formula	case	functional	remark	result
ferroelectric o-phase (Pca21) ZrO2 (111) layer between two grounded Ru (0001) contacts	6 cation planes thick, hcp Ru strained to fit the film, abrupt single-domain model, polarization counted from cubic fluorite, with 1/2 O removed and 1/2 F added for each outermost cation at its top interface, polarized away from the top interface	r²SCAN+rVV10	the same calculation in HSE06 missed its lab check	n-type SBH (polarization away from the interface) 1.41 eV; EC − EF at the interface that the polarisation points towards 1.87 eV; hole injection barrier at the electrode from which the polarization points away 2.96 eV; EF − EV at the interface that the polarisation points towards 2.50 eV
slab of Pca2_1 Hf0.5Zr0.5O2(111) in contact on both sides with the (111) surface of short-circuited rhodium electrodes	6 cation planes thick, ordered alloy, fcc Rh strained to fit the film, abrupt single-domain model, polarization counted from cubic fluorite, with 1/2 O added for each outermost cation at its top interface, polarized toward the top interface	PBEsol on r²SCAN+rVV10 geometries	the same calculation in HSE06 missed its lab check	n-type SBH (polarization away from the interface) 1.90 eV; EC − EF at the interface that the polarisation points towards 2.48 eV; hole injection barrier at the electrode from which the polarization points away 2.13 eV; EF − EV at the interface that the polarisation points towards 1.56 eV
ferroelectric Pca2_1 HfO2(001) film sandwiched between B-terminated ZrB2(0001) electrodes under short-circuit conditions	single-domain film of 8 cation layers, sharp interfaces, ZrB2 (AlB2 structure) strained to the film lattice, P relative to cubic fluorite	PBEsol on r²SCAN+rVV10 geometries	the same calculation in HSE06 missed its lab check	EC − EF at the interface that the polarisation points towards 3.12 eV; EF − EV at the interface that the polarisation points towards 1.38 eV
a shorted capacitor of wurtzite Al0.67Sc0.33N (0001) between Mo(110) electrodes	8 cation planes thick, ordered alloy with zigzag chains of the rarer cation, bcc Mo strained to fit the film, abrupt single-domain model, with 1/3 N removed and 1/3 O added for each outermost cation at its top interface, polarized toward the top interface	r²SCAN+rVV10	the same calculation in HSE06 missed its lab check	n-type SBH (polarization away from the interface) 1.01 eV; EC − EF at the interface that the polarisation points towards 0.86 eV; hole injection barrier at the electrode from which the polarization points away 2.27 eV; EF − EV at the interface that the polarisation points towards 2.42 eV
ferroelectric Pca2_1 Hf0.5Zr0.5O2(001) film sandwiched between Ti-terminated TiN(111) electrodes under short-circuit conditions	8 cation planes thick, ordered alloy, rock-salt TiN strained to fit the film, abrupt single-domain model, polarization counted from cubic fluorite, with V in place of all the outermost cations and 1/2 O added for each outermost cation at its top interface, polarized away from the top interface	HSE06 band edges on the r²SCAN+rVV10 line-up	this method missed its lab check; some inner layers became distorted; sensitive to spin	n-type SBH (polarization away from the interface) 2.62 eV; EC − EF at the interface that the polarisation points towards 0.98 eV; hole injection barrier at the electrode from which the polarization points away 3.15 eV; EF − EV at the interface that the polarisation points towards 4.79 eV
slab of Pca2_1 Hf0.5Zr0.5O2(111) in contact on both sides with the (111) surface of short-circuited platinum electrodes	6 cation planes thick, ordered alloy, fcc Pt strained to fit the film, abrupt single-domain model, polarization counted from cubic fluorite, with Y in place of all the outermost cations and 1/2 O removed for each outermost cation at its top interface, polarized away from the top interface	PBEsol with a finer k-mesh on r²SCAN+rVV10 geometries	the same calculation in HSE06 missed its lab check	n-type SBH (polarization away from the interface) 3.04 eV; EC − EF at the interface that the polarisation points towards 2.14 eV; hole injection barrier at the electrode from which the polarization points away 0.97 eV; EF − EV at the interface that the polarisation points towards 1.86 eV
a shorted capacitor of tetragonal (P4mm) PbZr0.5Ti0.5O3 (001) between Ru(0001) electrodes	11 cation planes thick, ending in (Zr,Ti)O2, ordered alloy, hcp Ru strained to fit the film, abrupt single-domain model	PBEsol with a finer k-mesh on r²SCAN+rVV10 geometries	the same calculation in HSE06 missed its lab check	n-type SBH (polarization away from the interface) 0.73 eV; EC − EF at the interface that the polarisation points towards 0.48 eV; hole injection barrier at the electrode from which the polarization points away 1.67 eV; EF − EV at the interface that the polarisation points towards 1.92 eV
a shorted capacitor of polar (Pca21) HfO2 (111) between Ru(0001) electrodes	6 cation planes thick, hcp Ru strained to fit the film, abrupt single-domain model, polarization counted from cubic fluorite, with 1/2 O removed and 1/2 F added for each outermost cation at its top interface, polarized away from the top interface	r²SCAN+rVV10	the same calculation in HSE06 missed its lab check	n-type SBH (polarization away from the interface) 1.87 eV; EC − EF at the interface that the polarisation points towards 2.35 eV; hole injection barrier at the electrode from which the polarization points away 3.09 eV; EF − EV at the interface that the polarisation points towards 2.61 eV